First-principles data

rVV10 predicts that Hg3GeS4 [P1, #1] has a density of 6.717 g/cm³, a mean distance to the nearest neighbour of 2.387 Å, a lattice constant a of 5.445 Å, a lattice constant b of 6.464 Å, a lattice constant c of 6.574 Å and a mean distance from the S site to its first shell of neighbours of 2.265 Å.